DFT results

- one Se atom on free-standing monolayer h-BN with a Stone–Wales defect, the defect, once relaxed, is different on its two sides, one of which is termed upper: RPBE-D3(0) on r2SCAN+rVV10 geometries (remark: r2SCAN+rVV10 missed the one such barrier measured; bonds of the sheet break open; new bonds form within the sheet; the atom heals the defect; partly strain, at r2SCAN+rVV10's lattice constant) energy relative to the free atom (at the transition state for passing through) 1.24 eV, energy relative to an adatom on the pristine sheet (at the transition state for passing through) 1.65 eV
- single P atom on a pristine freestanding 1H-WSe2 monolayer: HSE06-D3(BJ) on r2SCAN+rVV10 geometries (remark: r2SCAN+rVV10 missed the one such barrier measured; bonds of the sheet break open; partly strain, at r2SCAN+rVV10's lattice constant) energy relative to the free atom (at the transition state for passing through) 1.52 eV